When WHo₆O₁₂ in No. 148 is calculated with r2SCAN, the E_form is -3.69 eV per atom.
We ran r2SCAN+rVV10 on Pm2O3 in Ia-3 and found that its volume is 16.6 Å³/atom.
When a (001)-oriented surface of Cd₂SiTe₄ in No. 82 is calculated with r2SCAN+rVV10, the specific surface energy is 0.46 J/m^2.
When Ca2Zn3SeS4 in I-4m2 is calculated with HSE06, the E_form is -1.31 eV per atom.
We ran PBEsol on In₂Pd₈As in No. 123 and found that its ρ(300 K) is 11.8 micro-ohm cm.
When a (112̄2)-oriented surface of LaHTe in No. 187 is calculated with r2SCAN, the ionization energy is 4.63 eV.
When Cd2MnSnO6 in R3 is calculated with r2SCAN, the magnetic moment is 0.00 μB/atom.
When GaZn₂CuTe₄ in No. 121 is calculated with r2SCAN+rVV10, the r2SCAN-BTE phonon thermal conductivity at room temperature, maximised over all directions is 13.11 W/(m K) and the increase in lattice thermal conductivity on isotopic purification at room temperature (dispersion-corrected r2SCAN) is 2.6 %.